DFT results

crystal & functional & remark & E_HO − E_VBM(bulk) [eV] & E_LUL − E_CBM,bulk [eV] \\
\hline
the Σ7 (111) twist grain boundary in diamond-cubic Si & r²SCAN & from thin grains and few k-points, so it can be tenths of an eV off; may depend on the cell's size & 0.03 & 0.22 \\